Ca2AlGaTa2O10 [C2]
functional: HSE
remark: doubtful: it includes the strain energy of another functional's geometry
energy of mixing from CaAlTaO5 and CaGaTaO5 in the C2/c structure: 0.646 meV/atom